First-principles data

- YCoGa5 (space group P4/mmm), neutral Co interstitial, 28-atom cell: DFT-r2SCAN N(E) within ~0.4 eV of E_F 0.346 states/eV per atom, spin polarisation in the vicinity of the Fermi level -5.57 %
- ordered W0.5Mo0.5S0.5Se1.5 (space group P3m1): DFT-HSE06 theoretical largest eigenvalue gap in the neighborhood of the Fermi level 1.198 eV, theoretical gap between the highest occupied and lowest unoccupied levels 1.198 eV